Calculated properties

formula; symmetry; system; theory; result
InNiSbZn; P3m1, #156; (11-20) face, t_film = 8.5 Å; PET-OMat-S (machine-learned potential); surface energy γ 0.71 J/m²
In5P2AsSb2; Cm; neutral In vacancy (next to 1 P and 3 Sb), 30-atom cell, from the pure elements; PET-OMat-S (machine-learned potential); E_f 1.86 eV